Computed values

| crystal | case | theory | remark | result |
|---|---|---|---|---|
| product complex of the gas-phase ligand exchange Sb(N(CH3)2)3 + Zn(C2H5)2 → Sb(N(CH3)2)2(C2H5) + Zn(N(CH3)2)(C2H5) | singlet | r2SCAN-D4//ωB97X-D3(BJ) | not checked against measurements | enthalpy at 298 K relative to the separated reactants -89.4 kJ/mol |
| Al at the Ir(111)/Ti(0001) coincidence interface | one solute atom per 1.02 nm², matched at 16:13 surface cells, rotated by 13.9°, Ti strained by 2.7% and 2.7% | DFT-r2SCAN | not checked against measurements; an idealized interface, with no sites tried inside the Ti; the interface's composition is only metastable; a lower structure may exist | segregation energy from a substitutional site in bulk Ir (negative if bound) (most stable site) -0.03 eV |
| perovskite SrTiO3 with 4 Ba for Sr and 4 Zr for Ti in 8 formula units | one quasi-random cell, stress-free, space group P1, pseudocubic axes a ≤ b ≤ c | DFT-PBEsol | not checked against measurements; the cell is polar, so this may be a frozen ferroelectric's response; omits the quantum motion that keeps real SrTiO3 non-polar; includes local shifts around the defects | ionic polarization from formal charges 14.4 μC/cm² |
| Ni(CH3N(CH2)CH2CH2N(CH3)CH3)Cl2 adsorbed on Al-terminated NiAl(100) | - | rev-vdW-DF2 | - | net Bader charge on the adsorbate -3.04 e; work function change on adsorption (one adsorbate per 1.49 nm²) -0.85 eV; highest harmonic wavenumber of the adsorbate 3064 cm-1 |
| wurtzite AlN | Ga<sub>Al</sub>–N<sub>i</sub> complex, charge -3, C1 but nearly Cs symmetry | RPBE at r2SCAN's lattice | - | bond length N-Al (the shortest at the defect) 1.795 Å |
| amorphous In-Ga-Zn oxide (In:Ga:Zn = 1:3:2) | In atom (with a share of the trapped electrons; neighbours O at 2.23, 2.24, 2.25, 2.25 and 2.46 Å; nearest metal Ga at 2.57 Å; 3.62 Å from the defect) at interstitial H (charge -1; as a hydroxyl; nearest metals Ga at 2.3 Å, Zn at 2.4 Å, Zn at 2.7 Å, In at 2.8 Å and Ga at 2.8 Å) | LAK ΔSCF on r2SCAN geometries | not checked against measurements; a learned potential made the glass; metals trap two of the electrons, and in HSE06 such forms are almost never as stable as charge +1; includes a lasting rearrangement of the glass; without the cell's charged background, about 0.2 eV higher per unit of positive charge | core-level In 3d binding-energy shift (relative to its element's mean in the defect-free film) 0.04 eV |
| amorphous In-Ga-Zn-O (In:Ga:Zn = 1:2:1) | O atom (bonded to 1 In, 2 Ga and 1 Zn; 2.70 Å from the defect) at an O vacancy (charge 0; the missing O was bonded to 1 In, 1 Ga and 1 Zn; nearest metals Ga at 1.7 Å, Zn at 1.7 Å, In at 2.9 Å, Ga at 3.1 Å and Ga at 3.2 Å) | DFT-r2SCAN | not checked against measurements; a learned potential made the glass; includes a lasting rearrangement of the glass; with the core hole its sign may differ | initial-state O 1s binding-energy shift (relative to its element's mean in the defect-free film) 0.51 eV; initial-state O 1s binding-energy shift (relative to the same atom without the defect) 0.23 eV |
| ferroelectric orthorhombic (Pca2_1) Hf<sub>0.5</sub>Zr<sub>0.5</sub>O<sub>2</sub>(001) sandwiched between TaC(110) electrodes under short-circuit conditions | 8 cation planes thick, ordered alloy, rock-salt TaC strained to fit the film, abrupt single-domain model, polarization counted from cubic fluorite, planes counted from the interface that the polarization points away from | r2SCAN+rVV10 | not checked against measurements | density of states at the Fermi level in cation plane 1 0.043 per eV per cation; density of states at the Fermi level in cation plane 2 0.0022 per eV per cation; density of states at the Fermi level in cation plane 3 0.00018 per eV per cation; density of states at the Fermi level in cation plane 4 2.3e-05 per eV per cation; density of states at the Fermi level in cation plane 5 4.1e-05 per eV per cation; density of states at the Fermi level in cation plane 6 0.00044 per eV per cation |